formula	space group	theory	result
ordered Sn0.5Ge0.5SeS	P1	SevenNet-l3i5+D3(BJ) (machine-learned potential)	Voigt–Reuss–Hill shear modulus 8.30 GPa; E_Hill 20.63 GPa; frequency of the highest optical mode at Γ in the computed cell 381.1 cm^-1; GeSeS–SnSeS mixing energy (Pc endmembers as reference) 0.170 meV atom⁻¹; νH 0.242
Zn2Ge3O8	C2/m	rigid-ion Morse (force field)	Voigt–Reuss–Hill shear modulus 62.53 GPa; E_Hill 166.5 GPa; νH 0.332; polycrystalline longitudinal sound velocity 6.509 km/s; polycrystalline transverse sound velocity 3.267 km/s; Debye temperature from elastic constants 499.9 K
Sr4AsPClBr	P2/m	DFT (LDA)	Voigt–Reuss–Hill shear modulus 23.09 GPa; E_Hill 57.59 GPa; νH 0.247; polycrystalline longitudinal sound velocity 4.116 km/s; polycrystalline transverse sound velocity 2.385 km/s; Debye temperature from elastic constants 255.8 K
Nb2VB6	R-3m	SevenNet-l3i5 (machine-learned potential)	Voigt–Reuss–Hill shear modulus 150.9 GPa; E_Hill 387.2 GPa; frequency of the highest optical mode at Γ in the computed cell 845.2 cm^-1; VB2–NbB2 mixing energy (P6/mmm endmembers as reference) 34.65 meV atom⁻¹; νH 0.283; polycrystalline longitudinal sound velocity 8.959 km/s
ordered AgGaS0.5Te1.5	C2	PET-OMAD-S (machine-learned potential)	Voigt–Reuss–Hill shear modulus 17.00 GPa; E_Hill 45.62 GPa; νH 0.342; polycrystalline longitudinal sound velocity 3.480 km/s; polycrystalline transverse sound velocity 1.707 km/s; Debye temperature from elastic constants 189.3 K
Lu6IrO12	R-3	MACE-MPA-0+D3(BJ) (machine-learned potential)	Voigt–Reuss–Hill shear modulus 66.86 GPa; E_Hill 175.8 GPa; elastic stiffness constant C11 236.8 GPa; elastic stiffness constant C12 126.6 GPa; elastic stiffness constant C13 105.5 GPa; elastic stiffness constant C33 275.1 GPa
NiAgIn2	Imm2	PET-OMat-S (machine-learned potential)	Voigt–Reuss–Hill shear modulus 29.45 GPa; E_Hill 77.46 GPa; νH 0.315; polycrystalline longitudinal sound velocity 3.578 km/s; polycrystalline transverse sound velocity 1.859 km/s; Debye temperature from elastic constants 230.9 K
ordered LiBa0.5Ca0.5Bi	C2/m	DFT (r2SCAN)	Voigt–Reuss–Hill shear modulus 25.99 GPa; E_Hill 61.47 GPa; νH 0.183; polycrystalline longitudinal sound velocity 3.420 km/s; polycrystalline transverse sound velocity 2.131 km/s; Debye temperature from elastic constants 226.3 K
Cu2ZnGa2Se5	Cm	MACE-MPA-0 (machine-learned potential)	Voigt–Reuss–Hill shear modulus 25.26 GPa; E_Hill 66.15 GPa; frequency of the highest optical mode at Γ in the computed cell 245.1 cm^-1; νH 0.309; polycrystalline longitudinal sound velocity 4.169 km/s; polycrystalline transverse sound velocity 2.190 km/s
CaZrSiGeO7	P1	rigid-ion Morse (force field)	Voigt–Reuss–Hill shear modulus 66.08 GPa; E_Hill 173.6 GPa; frequency of the highest optical mode at Γ in the computed cell 971.1 cm^-1; νH 0.314; polycrystalline longitudinal sound velocity 7.845 km/s; polycrystalline transverse sound velocity 4.087 km/s
Ba2PI	R-3m	MACE-MPA-0 (machine-learned potential)	Voigt–Reuss–Hill shear modulus 11.97 GPa; E_Hill 29.62 GPa; elastic stiffness constant C11 43.45 GPa; elastic stiffness constant C12 13.81 GPa; elastic stiffness constant C13 11.87 GPa; elastic stiffness constant C33 20.06 GPa
ordered Ba0.5Sr0.5Zr0.5Ti0.5O3	F-43m	DFT-PBEsol	Voigt–Reuss–Hill shear modulus 101.2 GPa; E_Hill 254.2 GPa; frequency of the highest optical mode at Γ in the computed cell 810.4 cm^-1; νH 0.256; polycrystalline longitudinal sound velocity 7.304 km/s; polycrystalline transverse sound velocity 4.186 km/s
Ba6Mg6As5PH6	P31m	PET-MAD-S 1.6 (machine-learned potential)	Voigt–Reuss–Hill shear modulus 26.15 GPa; E_Hill 64.10 GPa; frequency of the highest optical mode at Γ in the computed cell 1156 cm^-1; BaMgAsH–BaMgPH mixing energy (P3m1 endmembers as reference) 0.200 meV atom⁻¹; νH 0.226; polycrystalline longitudinal sound velocity 4.161 km/s
Zr2Zn3Al2Sn	F222	SevenNet-l3i5 (machine-learned potential)	Voigt–Reuss–Hill shear modulus 32.61 GPa; E_Hill 87.64 GPa; frequency of the highest optical mode at Γ in the computed cell 288.6 cm^-1; Zr2Zn3Al3–Zr2Zn3Sn3 mixing energy (Pmmm endmembers as reference) -9.358 meV atom⁻¹; νH 0.344; polycrystalline longitudinal sound velocity 4.607 km/s
RbK2Nb3O9	P3m1	DFT-PBEsol	Voigt–Reuss–Hill shear modulus 41.21 GPa; E_Hill 111.1 GPa; frequency of the highest optical mode at Γ in the computed cell 861.1 cm^-1; KNbO3–RbNbO3 mixing energy (R3m endmembers as reference) 1.652 meV atom⁻¹; νH 0.348; polycrystalline longitudinal sound velocity 5.960 km/s
Pd5Au4Ag2	P-1	DFT-PBEsol	Voigt–Reuss–Hill shear modulus 52.99 GPa; E_Hill 144.5 GPa; νH 0.364; polycrystalline longitudinal sound velocity 4.100 km/s; polycrystalline transverse sound velocity 1.897 km/s; Debye temperature from elastic constants 253.8 K